Calculated properties

With DFT-PBEsol, we obtain for trigonal Pt₂SbSe₃ (P-3) a near-Fermi-level density of states (DOS, window half-width ≈ 0.4 eV) of 0.386 states/eV per atom.
Calculations on a neutral vacant Ge site (Va_Ge) (site 1 of 7) in monoclinic Sn₂Ge₇C₃ (Cm) (48-atom supercell) with DFT-PBEsol (remark: doubtful: it relaxed to a cell whose proportions differ from the given one's by over 8%) yield a near-Fermi-level density of states (DOS, window half-width ≈ 0.4 eV) of 0.176 states/eV per atom.
With vdW-DF-cx, we obtain for Ti3Zn3N (Fd-3m) a near-Fermi-level density of states (DOS, window half-width ≈ 0.4 eV) of 0.720 states/eV per atom.
With BLYP, we obtain for Tl replacing Sn (Tl_Sn) (next to 2 Ge, 1 Si and 1 Sn) in monoclinic ordered Sn₀.₃₇₅Ge₀.₃₇₅Si₀.₂₅ (Pm) (on 1 of 12 sublattice sites) a near-Fermi-level density of states (DOS, window half-width ≈ 0.4 eV) of 0.147 states/eV per atom.
With vdW-DF, we obtain for Ag replacing Mn (Ag_Mn) in CsCl-type MnPd (with 25% silver) (remark: not the ground state) a near-Fermi-level density of states (DOS, window half-width ≈ 0.4 eV) of 0.437 states/eV per atom, a spin polarisation of the electronic states near the Fermi level of -39.00 %, a net spin magnetic moment per cell of 13.87 μ_B and a max. atomic spin moment m_s of 4.130 μ_B.
Calculations on Mg replacing Ca (Mg_Ca) in rhombohedral Ca₂LaAl₉ (R-3m) (on 1 of 8 sublattice sites) with DFT-PBEsol yield a near-Fermi-level density of states (DOS, window half-width ≈ 0.4 eV) of 0.444 states/eV per atom.
With DFT-HSE06, we obtain for Hf replacing Ti (Hf_Ti) (site 1 of 2) in orthorhombic TaTi₃C₄ (Cmmm) (on 1 of 12 sublattice sites) a near-Fermi-level density of states (DOS, window half-width ≈ 0.4 eV) of 0.178 states/eV per atom.
Calculations on neutral interstitial C (Cᵢ) in tetragonal ScTi₂InC (P4/mmm) (30-atom supercell) with r2SCAN-L yield a near-Fermi-level density of states (DOS, window half-width ≈ 0.4 eV) of 0.619 states/eV per atom.
With HISS, we obtain for tetragonal Ti₃Si₂ (P4/mbm) a near-Fermi-level density of states (DOS, window half-width ≈ 0.4 eV) of 0.510 states/eV per atom.
Calculations on cubic ScNi₄Cu (F-43m) with TM yield a near-Fermi-level density of states (DOS, window half-width ≈ 0.4 eV) of 0.958 states/eV per atom.
Calculations on a neutral vacant C site (Va_C) (next to 1 Mo and 3 Si) in trigonal W₂MoSiC₄ (P3m1) (32-atom supercell) with DFT-PBEsol yield a near-Fermi-level density of states (DOS, window half-width ≈ 0.4 eV) of 0.489 states/eV per atom.
With DFT-HSE06, we obtain for tetragonal Au₁₄AgAl (P4/mmm) a near-Fermi-level density of states (DOS, window half-width ≈ 0.4 eV) of 0.238 states/eV per atom.
Calculations on P replacing Se (P_Se) in parkerite-type Rh₃Bi₂Se₂ (with 12.5% phosphorus) with DFT-PBEsol yield a near-Fermi-level density of states (DOS, window half-width ≈ 0.4 eV) of 0.493 states/eV per atom.
Calculations on Li substituting for Ag in Mg3Ag2Ga9 (Immm) (25% Li) with SG4 yield a near-Fermi-level density of states (DOS, window half-width ≈ 0.4 eV) of 0.293 states/eV per atom.
With DFT-r2SCAN, we obtain for TaWSSe3 (P-6m2) a near-Fermi-level density of states (DOS, window half-width ≈ 0.4 eV) of 0.382 states/eV per atom.
With mBEEF, we obtain for orthorhombic Mg₅PbNb₂Ir₈ (Cmmm) (middle dopant–dopant configuration) (remark: doubtful: the average over energy may be far from the value at the Fermi level itself, and can even change the other way) a near-Fermi-level density of states (DOS, window half-width ≈ 0.4 eV) of 0.387 states/eV per atom.
Calculations on a neutral vacant Ba site (Va_Ba) (9-fold site) in hexagonal Ba₅Al₅P (P-6m2) (44-atom supercell) with DFT-PBEsol yield a near-Fermi-level density of states (DOS, window half-width ≈ 0.4 eV) of 0.387 states/eV per atom.
Calculations on a neutral vacant Ag site (Va_Ag) (site 3 of 4) in tetragonal Ag₃Al (P4/mmm) (32-atom supercell) with DFT-PBEsol yield a near-Fermi-level density of states (DOS, window half-width ≈ 0.4 eV) of 0.278 states/eV per atom.
Calculations on tetragonal Mn₂Ni₂PdCu (I4/mmm) with N12 yield a near-Fermi-level density of states (DOS, window half-width ≈ 0.4 eV) of 0.605 states/eV per atom, a spin polarisation of the electronic states near the Fermi level of -21.92 % and a max. atomic spin moment m_s of 3.525 μ_B.
With DFT-HSE06, we obtain for LaPt4Al3 (R-3m) a near-Fermi-level density of states (DOS, window half-width ≈ 0.4 eV) of 0.243 states/eV per atom.
Calculations on Cd replacing Ag (Cd_Ag) in tetragonal Sr₄PtAg (P4/mmm) (on 1 of 4 sublattice sites) with DFT-r2SCAN yield a near-Fermi-level density of states (DOS, window half-width ≈ 0.4 eV) of 0.718 states/eV per atom.
Calculations on Zr replacing Ta (Zr_Ta) (site 2 of 2) in triclinic Ta₄VMoC₄ (P-1) (on 1 of 12 sublattice sites) with r2SCAN+SOC yield a near-Fermi-level density of states (DOS, window half-width ≈ 0.4 eV) of 0.522 states/eV per atom.
With r2SCAN+D3(BJ)-ATM, we obtain for neutral antisite Ga on the Hf sublattice (Ga_Hf) in hexagonal Hf₃Zr₇Ga₃Sb₃ (P-62m) (32-atom supercell) a near-Fermi-level density of states (DOS, window half-width ≈ 0.4 eV) of 0.590 states/eV per atom.
With r2SCAN+SOC, we obtain for Sc15Mo3N16F2 (P1) (far pair) a near-Fermi-level density of states (DOS, window half-width ≈ 0.4 eV) of 0.304 states/eV per atom.